[DFT-HSE06] As vacancy decorated with 2 H atoms in the interfacial region of Al₂O₃ on cation-terminated In₀.₅Ga₀.₅As(001), 2.0 Å into the In₀.₅Ga₀.₅As from interface 1, its upper cation-terminated (001) face against Al₂O₃ (remark: one site in one model): net spin moment (charge state 0) = 1 μB, largest Hirshfeld spin of one atom, on In (charge state 0) = 0.41 μB
[transition-state theory on HSE06-D3(BJ)//r2SCAN+rVV10] clean Si(111)-2x2, adatom model, reaction SiH2Br2(g) → SiH2Br* + Br* (dissociative adsorption; SiH2Br goes to the Si rest atom and Br to the Si adatom) at an adatom and the nearest rest atom (bare Si and bare Si), in-plane supercell area 1.54 nm² (remark: r2SCAN+rVV10 missed its lab check on barriers; a lower path may exist): log10 of the rate of crossing the barrier in s⁻¹ (from the gas at 1 Torr, per free site, 400 °C) = 3.2, log10 of the rate of crossing the barrier in s⁻¹ (from the gas at 1 Torr, per free site, 600 °C) = 2.9, log10 of the rate of crossing the barrier in s⁻¹ (from the gas at 1 Torr, per free site, 800 °C) = 2.7, log10 of the rate of crossing the barrier in s⁻¹ (from the gas at 1 Torr, per free site, 1000 °C) = 2.6, log10 of the rate constant of crossing the barrier in s⁻¹ (from the adsorbed state, 400 °C) = 9.7, log10 of the rate constant of crossing the barrier in s⁻¹ (from the adsorbed state, 600 °C) = 10.3
[r2SCAN on HSE06 geometries] ZrSiO₄ (zirconium silicate) [I4₁/amd], La_Zr–N_O pair, charge 0, spin 1, about Cs symmetry, nucleus: O with 1 Si at 1.60 Å and 2 Zr at 2.14 to 2.27 Å, 2.69 Å from the atom with the most spin, mean of 2 alike (remark: the ground state is unsure; the sign means little, as η is near 1): quadrupole coupling eQVzz/h of ¹⁷O = 2.13 MHz
[r2SCAN+rVV10//rev-vdW-DF2] CH₂NH₂* → CH₂NH* + H* step on the (101) face of Al/Cu-terminated θ-CuAl₂ (remark: the same calculation in rev-vdW-DF2 missed its lab check): activation barrier from the adsorbed reactant = 1.18 eV
[HSE06-D3(BJ)//r2SCAN+rVV10] clean InN(0001)-(2×2) surface with In adatoms, reaction PH3(g) → PH2* + H* (dissociative adsorption; PH2 goes to the In rest atom and H to the In adatom) at an adatom and the nearest rest atom (bare In and bare In), in-plane supercell area 1.30 nm² (remark: r2SCAN+rVV10 missed its lab check on barriers; its electronic state is in doubt): transition-state energy (relative to the separated reactants) = -0.38 eV, reverse barrier = 1.12 eV
[ωB97X-D3(BJ)] Rh(OH)Cl₂···H₂O precursor complex on the gas-phase protolysis pathway to Rh(OH)₂Cl + HCl, spin-zero state: total Hirshfeld charge on the first reactant's atoms = -0.18 e
[HSE06 ΔSCF on r2SCAN+rVV10 geometries] hydroxylated (001) face of monoclinic-phase HfO₂ bearing 7.6 bridging OH groups per square nanometer, Cl atom (in Cl5Si2; bonded to Si, and to Hf of the surface) of the adsorbed product of the step O-H* + Si2Cl6 → O-Si(SiCl3)Cl2* + HCl (SiCl3 = trichlorosilyl), areal coverage of 0.95 per square nanometer (remark: not checked against measurements; the product may have lower forms): core-level Cl 2p3/2 binding-energy shift (relative to Cl bonded to Si in gaseous Si2Cl6) = -1.80 eV
[DFT-r2SCAN] missing arsenic atom near the interface of In₀.₅Ga₀.₅As coherently grown on InP(001), 6.6 Å into the In0.5Ga0.5As from interface 1, at a site bonded to 2 Ga + 2 In, Fermi level at the VBM of In0.5Ga0.5As, against grey As (remark: one site in one model; not checked against measurements): formation energy (charge +3) = 3.29 eV, formation energy (charge +1) = 2.30 eV, formation energy (charge 0) = 2.82 eV, formation energy (charge -2) = 4.14 eV